According to HSE06, TaVO₅ (space group P2₁/c) has a computed smallest direct gap of 3.80 eV. At the HSE06 level, BeAl₂S₄ (space group Fd3̄m) shows a computed smallest direct gap of 3.21 eV.